Simulation summary

1. ZnIr2Fe (P4/mmm): PBEsol (remark: not the ground state) bulk modulus B0 246 GPa
2. Cs2PbBr4 (C2/m): PET-MAD-S 1.6 (machine-learned potential) bulk modulus B0 16 GPa
3. Ge3Si8C (P3m1): MACE-MPA-0 (machine-learned potential) bulk modulus B0 82 GPa
4. FeCuBr2I2 (P1): PBEsol bulk modulus B0 9 GPa
5. Au2Cr (Pnma): MACE-MPA-0 (machine-learned potential) (remark: not the ground state) bulk modulus B0 129 GPa
6. InHgAgTe3 (Cc): PET-OMat-S (machine-learned potential) bulk modulus B0 33 GPa
7. AuLi4 (I4/m): LDA bulk modulus B0 40 GPa
8. Si3O4 (Pbam): PBEsol bulk modulus B0 153 GPa
9. NaHSe (P21/m): PBEsol bulk modulus B0 20 GPa
10. NiCo9Ta2 (P4/mmm): EAM (force field) bulk modulus B0 201 GPa
11. Cu2Mg2Ba3As4 (P-3m1): SevenNet-l3i5 (machine-learned potential) bulk modulus B0 49 GPa
12. ZrTeSe (P-3m1), same cell size and shape as PdTeSe: rVV10 bulk modulus B0 85 GPa
13. La2AsBi (Imma): PET-OMAD-S (machine-learned potential) bulk modulus B0 51 GPa
14. Ba2SBr2 (R-3m): LDA bulk modulus B0 35 GPa
15. HfCu2SSe2 (C2/m): MACE-MPA-0 (machine-learned potential) bulk modulus B0 44 GPa
16. Cu2Au7 (P-31m): SevenNet-l3i5 (machine-learned potential) bulk modulus B0 132 GPa